{"formula": "rhombohedral Ag2NiTeO6", "sg": "R3, #146", "xc": "r²SCANh", "theoretical least direct gap [eV]": 2.03, "density [g/cm³]": 6.74, "energy above competing phases [meV/atom]": 48}
{"formula": "hexagonal Mg6B2N", "sg": "P-6m2, #187", "xc": "r2SCAN meta-GGA", "phonon-limited resistivity at 300 K along the best direction in r2SCAN [μΩ cm]": 12.43, "ratio of the highest to the lowest resistivity by direction in r2SCAN": 15.94, "phonon-limited resistivity at 77 K by Ziman's formula in r2SCAN [μΩ cm]": 1.14, "rise of the phonon-limited resistivity with temperature at 300 K in r2SCAN [% per K]": 0.484, "Drude lifetime of the electrons at 300 K in r2SCAN [fs]": 17.1, "plasma energy in r2SCAN [eV]": 3.97}
{"formula": "rhombohedral Sr9Ni7O21", "sg": "R-3c, #167", "xc": "r²SCAN+U", "remark": "the magnetic order is undecided", "largest atomic moment [μB]": 1.68, "magnetisation [T]": 0.00, "lead of parallel spins over the best other order [meV per magnetic atom]": 0.0}
{"formula": "Tl2In2Ga2Te9", "sg": "P-4", "case": "temperature: 600, bands: hse06, carriers: electrons, doping: 19", "xc": "perturbation theory (r²SCAN)", "electronic permittivity, as AMSET was given it": 12.6}